Simulation summary

## Co6Pd3Se8 (R-3m)
r2SCAN results
density: 6.81 g/cm³
energy above competing phases: 88 meV/atom
cohesive energy: 3.81 eV/atom
states at Fermi level: 0.54 per eV per atom